First-principles data

orthorhombic BaCaGa2 (space group Pnma, no. 62) by r²SCAN => computed band gap 0.00 eV
K2Mn2C12O12·2H2O (space group P21/c) by r2SCAN+rVV10 => bulk modulus 43 GPa
tetragonal Al4Ni15Sb (space group P4/mmm, no. 123) by r²SCAN => mean Bader charge (Ni) -0.57 e, mean Bader charge (Al) 2.03 e, mean Bader charge (Sb) 0.37 e
monoclinic BiRbS4Si (space group P2_1/c, no. 14) by r2SCAN+rVV10 => mean Bader basin volume (Rb) 28.2 Å³, mean Bader basin volume (Bi) 21.7 Å³, mean Bader basin volume (Si) 5.5 Å³, mean Bader basin volume (S) 31.9 Å³